{"formula": "CdZnSnO4", "sg": "Imma, orthorhombic", "case": "(010)-plane biaxial strain: -0.8%", "xc": "DFT-PBEsol", "volume [Å³ per atom]": 12.7}